DFT results

[harmonic transition-state theory on optB88-vdW//rev-vdW-DF2] the reaction AlH(CH3)2Cl* + TaCl4* → Ta(CH3)Cl4* + AlH(CH3)Cl* on Al-terminated Al3Ta(110) (remark: the same calculation in rev-vdW-DF2 missed its lab check on barriers; the saddle is only one stage's, and another may be higher; the barrier may be too low, as DFT didn't follow the whole path; DFT didn't follow the whole path): log10 of the backward rate constant in s⁻¹ (300 °C, per site at unit coverages) = -2.5
[harmonic transition-state theory on optB88-vdW//rev-vdW-DF2] *Al(CH3)Cl2 → *Al(CH3)Cl + *Cl on the Al/Rh-terminated RhAl(110) facet (remark: the same calculation in rev-vdW-DF2 missed its lab check on barriers; no saddle was found on the path): log10 of the backward rate constant in s⁻¹ (300 °C, per site at unit coverages) = 12.6, log10 of the reaction probability per collision from the gas (300 °C) = 0.0